First-principles data

[DFT (LDA)] Au3TaSe4 in P-43m: me* = 0.15 m₀
[DFT-r2SCAN] Mg2AlNbO6 in Fm-3m: me* = 0.35 m₀
[OFR2] Sn2PtSe5S in Cm (remark: doubtful): me* = 0.50 m₀
[DFT-HSE06] NaBeP in P4/nmm (remark: doubtful): me* = 0.41 m₀
[r2SCAN+D3(BJ)] Ca4BiTe2Br in I4/mmm (remark: doubtful): me* = 0.37 m₀
[DFT-PBEsol] InMoO4F in C2/m (remark: doubtful): me* = 2.32 m₀
[DFT-PBEsol] ordered Sc0.6Al0.4N in C2/m (remark: doubtful): me* = 0.32 m₀
[DFT-HSE06] Sc5InN6 in P2/m: me* = 0.32 m₀